Calculated properties

ωB97X-D3(BJ) run on SiCl(CH₃)₃ + Si₂H₆ → SiH(CH₃)₃ + SiH₃SiH₂Cl TS (ligand exchange, gas phase), singlet path finished: distance between the Si and Cl atoms of the bond being made = 2.59 Å, Mayer bond order of the forming Si-Cl bond = 0.40
ωB97X-D3(BJ) run on gas-phase oxidative-addition TS for Ni(CO)₃ + SiH₂Cl₂ → Ni(SiH₂Cl)Cl(CO)₃, singlet path finished: bond-breaking Si···Cl distance = 3.74 Å, Si–Cl Mayer BO (bond being broken) = 0.03, distance between the Ni and Si atoms of the bond being made = 2.29 Å, Mayer bond order of the forming Ni-Si bond = 0.77, distance between the Ni and Cl atoms of the bond being made = 2.29 Å, Mayer bond order of the forming Ni-Cl bond = 0.75
B3LYP-D4/C-PCM run on first transition state in the aqueous cleavage of the Si-Cl bond of SiCl2(OH)-Cl by acid hydrolysis with H3O⁺, 3 further explicit waters, etchant at 1 mol/L, associative path; at this point: Si-O forms finished: silicon–chlorine separation along the bond to the leaving group = 2.119 Å, imag. freq. (abs. value) = 155 cm^-1, internuclear distance of the nascent Si–O bond = 2.268 Å, angle between the forming bond and the leaving-group bond = 175 deg
ωB97X-D3(BJ) run on gaseous SiClBr2⁺, singlet, cation of: dibromochlorosilyl radical finished: interatomic distance d(Si-Cl) = 1.951 Å, centre-to-ligand Si–Br distance = 2.098 Å, Br–Si–Br angle = 121 deg, angle Br-Si-Cl = 119 deg
ωB97X-D3(BJ) run on the gas-phase ligand exchange Si(CH3)4 + SiH2Cl2 → SiCl(CH3)3 + SiH2ClCH3 finished: d(Si–Cl) of the new bond in the first product = 2.08 Å, MBO of the newly formed Si–Cl bond in product 1 = 1.09, net atomic charge of Si in the first product by Hirshfeld partitioning = 0.39 e, Si–C internuclear separation for the new bond in the second-listed product = 1.86 Å, Mayer bond order (MBO) of the newly formed Si–C bond in the second product = 1.13, Hirshfeld partial charge q(Si) in the second product = 0.35 e
B3LYP-D4/C-PCM run on first transition state in the aqueous cleavage of the Si-Cl bond of SiCl3-Cl by HF2⁻, 3 further explicit waters, etchant at 1 mol/L, associative path; at this point: Si-F forms finished: silicon–chlorine separation along the bond to the leaving group = 2.102 Å, imag. freq. (abs. value) = 163 cm^-1, internuclear distance of the nascent Si–F bond = 2.402 Å, angle between the forming bond and the leaving-group bond = 180 deg
ωB97X-D3(BJ) run on the gas-phase reaction SiCl3(CH2CH2CH3) + Si(OCH3)(OSiH3)3 → SiCl2(OCH3)(CH2CH2CH3) + SiCl(OSiH3)3, second reactant: a molecular model of a methoxy group; surface modeled: silica finished: Si–Cl interatomic distance for the bond that reacts in the first reactant = 2.04 Å, Mayer bond order of the first reactant's reacting silicon–chlorine bond = 1.20, q(Si) (Hirshfeld, reactant 1) = 0.36 e, r(Si-O) for the reacting bond of reactant 2 = 1.62 Å, Mayer bond order of the reacting Si-O bond in the second reactant = 1.24, reaction-site Si charge in the second reactant from Hirshfeld population analysis = 0.6 e
ωB97X-D3(BJ) run on gas-phase oxidative-addition pathway from Ru(CH₂CHCHCH₂)(CO)₂ + SiH₂Cl₂ to Ru(CH₂CHCHCH₂)(SiH₂Cl)Cl(CO)₂ finished: d(Si–Cl) of the broken bond in the product = 2.58 Å, MBO(Si···Cl) for the cleaved bond in the product = 0.33, r(Ru–Si) for the bond formed in the product = 2.41 Å, BO_Mayer(Ru–Si) of the new bond in the product = 0.69, r(Ru–Cl) for the bond formed in the product = 2.40 Å, BO_Mayer(Ru–Cl) of the new bond in the product = 0.75
ωB97X-D3(BJ) run on the reactant complex of the gas-phase ligand exchange TaCl5 + SiH(CH3)3 → TaHCl4 + SiCl(CH3)3, singlet finished: distance between the Si and Cl atoms that become bonded in the reaction = 3.56 Å, Si-Cl Mayer bond order (bond formed by the reaction) = 0.00
ωB97X-D3(BJ) run on the transition state of the gas-phase reaction SiCl3(CH2CH2CH3) + cyclo[CH2SiH2CH2SiH2] → SiCl2(CH2CH2CH3)(CH2SiH2CH2SiH2Cl), singlet path; second reactant: a molecular model of a carbosilane ring of two Si; surface modeled: a low-k organosilicate finished: bond-breaking Si···Cl distance = 2.62 Å, Si–Cl Mayer BO (bond being broken) = 0.43, bond-breaking Si···C distance = 1.97 Å, Si–C Mayer BO (bond being broken) = 0.75, distance between the Si and C atoms of the bond being made = 1.96 Å, Mayer bond order of the forming Si-C bond = 0.83
ωB97X-D3(BJ) run on the gas-phase protolysis SiHCl3 + H2O2 → SiHCl2OOH + HCl finished: Si–Cl interatomic distance for the bond that reacts in the first reactant = 2.03 Å, Mayer bond order of the first reactant's reacting silicon–chlorine bond = 1.22, q(Si) (Hirshfeld, reactant 1) = 0.35 e, r(H-O) for the reacting bond of reactant 2 = 0.97 Å, Mayer bond order of the reacting H-O bond in the second reactant = 0.98
B3LYP-D4/C-PCM run on intermediate in the aqueous cleavage of the Si-Cl bond of SiCl3-Cl by OH⁻, 3 further explicit waters, etchant at 1 mol/L, associative path; at this point: adduct finished: silicon–chlorine separation along the bond to the leaving group = 2.261 Å, new Si–O bond length = 1.641 Å, angle θ between the newly formed bond and the bond to the leaving group (LG) = 89 deg